First-principles data

Q: What does DD-r2SCAN give for a beryllium dopant on a hafnium site (Be_Hf) in monoclinic hafnia (net magnetization 0 μB (q = 0), 1 μB (q = -1), metastable geometry for q = -1) (remark: it has rearranged away from the named sites; the same atoms are lower as another defect; one charge is never the lowest (negative U); such values missed their lab check)?
A: The Eem^vert (e⁻ capture, initial q = 0) is 0.17 eV.

Task: estimate the r²SCAN result for Zr on Si's site in β-Si3N4 [P63/m] (net spin 0 μB at charge 0 and 1 μB at charge -1) (remark: such energies were too low in their lab check).
Answer: Eem^vert (e⁻ capture, initial q = 0) 0.37 eV, vertical photoionization energy for electron emission from charge state -1 2.07 eV, vertical emission energy for radiative hole capture at charge state -1 2.91 eV and vertical photoionization energy for hole emission from charge state 0 4.62 eV

Q: What does DD-r2SCAN give for an interstitial technetium atom (Tcᵢ) in diamond cubic silicon [Fd3̄m] (total magnetic moment 0 μB for q = +1 and 1 μB for q = 0) (remark: such values missed their lab check)?
A: The Eem^vert (e⁻ capture, initial q = +1) is 0.57 eV, the vertical photoionization energy for electron emission from charge state 0 is 0.60 eV, the vertical emission energy for radiative hole capture at charge state 0 is 0.54 eV and the vertical photoionization energy for hole emission from charge state +1 is 0.58 eV.

Q: What does r²SCAN give for a tellurium dopant on an oxygen site (Te_O) in monoclinic zirconium dioxide [P2₁/c] (on O bonded to 3 Zr at 2.09 Å on average, magnetization 1 μB per cell at charge +1 and 0 μB per cell at charge 0) (remark: it has rearranged away from the named sites; one charge is never the lowest (negative U); such energies were too low in their lab check)?
A: The Eem^vert (e⁻ capture, initial q = +1) is 1.17 eV and the vertical photoionization energy for electron emission from charge state 0 is 3.05 eV.

Task: estimate the DD-r2SCAN result for a boron dopant on a carbon site (B_C) in 4H-silicon carbide [P6₃mc] (at the k site of C, total magnetic moment 2 μ_B for q = +1 and 1 μ_B for q = 0) (remark: such values missed their lab check).
Answer: Eem^vert (e⁻ capture, initial q = +1) 2.89 eV and vertical photoionization energy for hole emission from charge state +1 0.61 eV

Task: estimate the r²SCAN result for Sb on Si's site in alpha-quartz SiO2 [P3221] (net spin 1 μB at charge 0 and 0 μB at charge -1, in a metastable form at charge 0) (remark: such energies were too low in their lab check).
Answer: Eem^vert (e⁻ capture, initial q = 0) 1.84 eV, vertical photoionization energy for electron emission from charge state -1 4.62 eV, vertical emission energy for radiative hole capture at charge state -1 1.98 eV and vertical photoionization energy for hole emission from charge state 0 4.76 eV

Q: What does DD-r2SCAN give for interstitial W in wurtzite GaN [P63mc] (net spin 1 μB at charge +3 and 2 μB at charge +2, in a metastable form at charge +3) (remark: such values missed their lab check)?
A: The Eem^vert (e⁻ capture, initial q = +3) is 1.49 eV, the vertical photoionization energy for electron emission from charge state +2 is 2.82 eV, the vertical emission energy for radiative hole capture at charge state +2 is 0.87 eV and the vertical photoionization energy for hole emission from charge state +3 is 2.20 eV.

Q: What does HISS give for S on O's site in α-Al2O3 [R-3c] (net spin 1 μB at charge +5 and 0 μB at charge +4) (remark: it has rearranged away from the named sites; an unsure charge correction; such values missed their lab check)?
A: The Eem^vert (e⁻ capture, initial q = +5) is 6.28 eV and the vertical photoionization energy for hole emission from charge state +5 is 3.16 eV.

Q: What does HISS give for a missing gallium atom (v_Ga) in beta-gallium(III) oxide (on Ga bonded to 4 O at 1.84 Å on average, magnetization 2 μB per cell at charge +1 and 1 μB per cell at charge 0) (remark: the same atoms are lower as another defect; one charge is never the lowest (negative U); such values missed their lab check)?
A: The Eem^vert (e⁻ capture, initial q = +1) is 1.51 eV and the vertical photoionization energy for electron emission from charge state 0 is 4.49 eV.

Task: estimate the HSE06 result for a phosphorus dopant on a gallium site (P_Ga) in cubic gallium arsenide (net magnetization 1 μB (q = +1), 0 μB (q = 0), metastable geometry for q = 0) (remark: the same atoms are lower as another defect; such energies were too low in their lab check).
Answer: Eem^vert (e⁻ capture, initial q = +1) 0.22 eV, vertical photoionization energy for electron emission from charge state 0 0.49 eV, vertical emission energy for radiative hole capture at charge state 0 0.86 eV and vertical photoionization energy for hole emission from charge state +1 1.13 eV